Computed values

Task: estimate the PBEsol result for the (100) facet of TiCrSi$_2$ (space group Imm2) (5.9 Å thick film) (remark: doubtful).
Answer: WF 3.8 eV

Task: estimate the LDA result for a nanosheet of ZrTe$_2$ (space group P$\bar{3}$m1) (2 monolayers).
Answer: WF 5.1 eV